the gas-phase reaction AlF3(SMe2) → AlF3 + Me2S was studied in r²SCAN-D4//PBE0-D3(BJ) (remark: this method missed its lab check), where its bond dissociation enthalpy at 298 K equals 131.9 kJ/mol. Within ωB97M-V//PBE0-D3(BJ), the gas-phase reaction GeFCl3 → GeFCl2 + Cl is found to have a bond dissociation enthalpy at 298 K of 374.6 kJ/mol, a Gibbs energy of reaction at 298 K and 1 bar of 330 kJ/mol, a Gibbs energy of reaction at 500 K and 1 bar of 299 kJ/mol and a Gibbs energy of reaction at 700 K and 1 bar of 269 kJ/mol. the gas-phase reaction MoCl5(NHtBu) → MoCl5 + NHtBu was studied in ωB97M(2)//PBE0-D3(BJ) (remark: not checked against measurements), where its bond dissociation enthalpy at 298 K equals 164.7 kJ/mol. Within CCSD(T)//PBE0-D3(BJ), the gas-phase reaction SiMe3(nPr) → SiMe3 + nPr is found to have a bond dissociation enthalpy at 298 K of 371.3 kJ/mol. the gas-phase reaction InH2(NEt2) → InH2 + NEt2 was studied in CCSD(T)//PBE0-D3(BJ) (remark: not checked against measurements), where its bond dissociation enthalpy at 298 K equals 271.6 kJ/mol. the gas-phase reaction SiH → Si + H was studied in CCSD(T)//PBE0-D3(BJ), where its bond dissociation enthalpy at 298 K equals 297.3 kJ/mol. Within r²SCAN-D4//PBE0-D3(BJ), the gas-phase reaction Sn(NMe2)(OH)3 → Sn(NMe2)(OH)2 + OH (remark: not checked against measurements) is found to have a bond dissociation enthalpy at 298 K of 321.7 kJ/mol. Within ωB97M-V//PBE0-D3(BJ), the gas-phase reaction LaCp2(SiH3) → LaCp2 + SiH3 (remark: not checked against measurements) is found to have a bond dissociation enthalpy at 298 K of 263.4 kJ/mol, a Gibbs energy of reaction at 298 K and 1 bar of 223 kJ/mol, a Gibbs energy of reaction at 500 K and 1 bar of 194 kJ/mol and a Gibbs energy of reaction at 700 K and 1 bar of 166 kJ/mol. the gas-phase reaction GaCl3(NCMe) → GaCl3 + MeCN (NCMe: acetonitrile) was studied in PBE0-D3(BJ) (remark: this method missed its lab check), where its bond dissociation enthalpy at 298 K equals 85.4 kJ/mol and its reaction entropy at 298 K and 1 bar equals 137 J/(mol K). the gas-phase reaction BCl2I → BCl2 + I was studied in CCSD(T)//PBE0-D3(BJ) (remark: not checked against measurements), where its bond dissociation enthalpy at 298 K equals 330.1 kJ/mol. Within CCSD(T)//PBE0-D3(BJ), the gas-phase reaction Pt(CO)3(CNMe) → Pt(CO)3 + CNMe (CNMe: methyl isocyanide) (remark: not checked against measurements) is found to have a bond dissociation enthalpy at 298 K of 66.9 kJ/mol. the gas-phase reaction ZnH(OH) → Zn(OH) + H was studied in PBE0-D3(BJ), where its bond dissociation enthalpy at 298 K equals 326.1 kJ/mol and its reaction entropy at 298 K and 1 bar equals 115 J/(mol K). Within ωB97M(2)//PBE0-D3(BJ), the gas-phase reaction GeH2Et2 → GeHEt2 + H is found to have a bond dissociation enthalpy at 298 K of 358.2 kJ/mol. Within CCSD(T)//PBE0-D3(BJ), the gas-phase reaction Y(NH2)3 → Y(NH2)2 + NH2 (remark: not checked against measurements) is found to have a bond dissociation enthalpy at 298 K of 405.6 kJ/mol. Within r²SCAN-D4//PBE0-D3(BJ), the gas-phase reaction CFCl3 → CCl3 + F is found to have a bond dissociation enthalpy at 298 K of 423.6 kJ/mol. the gas-phase reaction InF3(PMe3) → InF3 + PMe3 was studied in ωB97M-V//PBE0-D3(BJ) (remark: this method missed its lab check), where its bond dissociation enthalpy at 298 K equals 151.5 kJ/mol, its Gibbs energy of reaction at 298 K and 1 bar equals 112 kJ/mol, its Gibbs energy of reaction at 500 K and 1 bar equals 82 kJ/mol and its Gibbs energy of reaction at 700 K and 1 bar equals 53 kJ/mol.